Q: What does PET-OMAD-S (machine-learned potential) give for ordered Sn0.7Si0.3 (R3m)?
A: The lowest optical-branch frequency at the BZ center (negative for an imaginary mode) is 21.37 cm^-1.

Task: estimate the PET-OMat-S (machine-learned potential) result for Mo2Ni (I4/mcm).
Answer: lowest optical-branch frequency at the BZ center (negative for an imaginary mode) 136.4 cm^-1

Task: estimate the PET-MAD-S 1.6 (machine-learned potential) result for ordered CsCl0.2I0.8 (Immm).
Answer: lowest optical-branch frequency at the BZ center (negative for an imaginary mode) 13.01 cm^-1

Task: estimate the r2SCAN meta-GGA result for Cs2LiScCl6 (P-3m1).
Answer: lowest optical-branch frequency at the BZ center (negative for an imaginary mode) 36.99 cm^-1, ⟨ε_∞⟩ 2.791, mean long-wavelength refractive index 1.671 and birefringence (n_e − n_o) 0.021

Q: What does DFT (PBEsol) give for HfSi2GeO8 (Cmm2) (at 3 GPa)?
A: The lowest optical-branch frequency at the BZ center (negative for an imaginary mode) is 32.77 cm^-1, the ⟨ε_∞⟩ is 4.209 and the mean long-wavelength refractive index is 2.051.

Task: estimate the PET-MAD-S 1.6 (machine-learned potential) result for TlScCdF6 (P312) (on the lattice of CsScCdF6).
Answer: lowest optical-branch frequency at the BZ center (negative for an imaginary mode) 34.75 cm^-1

Q: What does HSE06 hybrid DFT give for YRu2GeSi (I4mm) (+3% biaxial strain in the (001) plane)?
A: The lowest optical-branch frequency at the BZ center (negative for an imaginary mode) is 120.0 cm^-1.

Task: estimate the r2SCAN meta-GGA result for ZnCd5Te6 (R3).
Answer: lowest optical-branch frequency at the BZ center (negative for an imaginary mode) 29.88 cm^-1